Computed values

PdCo3 in R-3m by AM05 → DOS within ~0.2 eV of EF 1.139 states/eV per atom, average Fermi velocity 2.910 10⁵ m/s, spin polarisation in the vicinity of the Fermi level -70.63 %, highest spin moment of any atom 1.874 Bohr magnetons
Co2PtNi in Cmmm, on the lattice of Co2PtPd by DFT-PBE → DOS within ~0.2 eV of EF 1.321 states/eV per atom, average Fermi velocity 2.748 10⁵ m/s, spin polarisation in the vicinity of the Fermi level -75.23 %, highest spin moment of any atom 1.875 Bohr magnetons, ħω_p (directional average) 5.964 eV, mean ρ0 × λ over crystal directions 6.801 10⁻¹⁶ Ω m²